1. Mo(211) surface carrying 6.2 adsorbed bromine atoms per nm², with no termination before adsorption, reaction HBr(g) → Br(surface) + 1/2 H2(g), 0.97 nm² cell: RPBE//r²SCAN+rVV10 (remark: r2SCAN+rVV10 missed its lab check; r2SCAN+rVV10's magnetism here may be an artefact) avg. reaction energy, zero to current coverage -1.86 eV
2. Nb(110) surface carrying 9.8 adsorbed nitrogen atoms per nm², with no termination before adsorption, reaction 1/2 N2(g) → N(surface), 0.92 nm² cell: r²SCAN+rVV10 (remark: this method missed its lab check; a rebuilt layer, which a real surface needn't reach) avg. reaction energy, zero to current coverage -2.91 eV, ΔEr averaged over the coverage interval starting at 6.5 nm⁻² and ending at this coverage -2.82 eV
3. ZrN(100) slab, initially bare, with Cl surface coverage of 4.8 atoms per square nanometre, reaction Cl(g) → Cl(surface), 0.84 nm² cell: rev-vdW-DF2//r²SCAN+rVV10 (remark: not checked against measurements) avg. reaction energy, zero to current coverage -4.35 eV
4. (111)-oriented bixbyite Y2O3 with 4.6 oxygen atoms per nm² of its clean surface exchanged for bromine at 2 Br per O, reaction O(surface) + 2 HBr(g) → 2 Br(surface) + H2O(g), 1.94 nm² cell: RPBE//r²SCAN+rVV10 (remark: not checked against measurements; a rebuilt layer, which a real surface needn't reach) avg. reaction energy, zero to current coverage -1.55 eV, ΔEr averaged over the coverage interval starting at 3.1 nm⁻² and ending at this coverage -0.46 eV
5. initially bare (1-102) surface of α-Al2O3 after O → 2 Br exchange at 1.6 O sites per nm², reaction O(surface) + 2 HBr(g) → 2 Br(surface) + H2O(g), 1.22 nm² cell: RPBE//r²SCAN+rVV10 (remark: not checked against measurements; a rebuilt layer, which a real surface needn't reach) avg. reaction energy, zero to current coverage -1.01 eV, ΔEr averaged over the coverage interval starting at 0.8 nm⁻² and ending at this coverage -1.37 eV
6. β-Si3N4(10-10) with 4.5 NH2 and 4.5 NH per nm², after adsorbing 1.5 HF per nm², reaction HF(g) → HF(surface, split or whole), 1.32 nm² cell: HSE06//r²SCAN+rVV10 (remark: not checked against measurements) avg. reaction energy, zero to current coverage -1.41 eV, ΔEr averaged over the coverage interval starting at 0.8 nm⁻² and ending at this coverage -1.41 eV
7. Cl-passivated Ge(100)-(2×1), one Cl per dimer atom, with 18.8 O per nm² adsorbed, reaction H2O(g) → O(surface) + H2(g), 1.28 nm² cell: rev-vdW-DF2//r²SCAN+rVV10 (remark: r2SCAN+rVV10 missed its lab check on metals; a rebuilt layer, which a real surface needn't reach) avg. reaction energy, zero to current coverage 0.03 eV
8. Si(111)-(2×2) with adatoms and rest atoms and 7.8 HCl nm⁻² adsorbed on the initially clean surface, reaction HCl(g) → HCl(surface, split or whole), 1.53 nm² cell: r²SCAN+rVV10 (remark: this method missed its lab check on metals; a rebuilt layer, which a real surface needn't reach) avg. reaction energy, zero to current coverage -1.86 eV, ΔEr averaged over the coverage interval starting at 5.9 nm⁻² and ending at this coverage -0.47 eV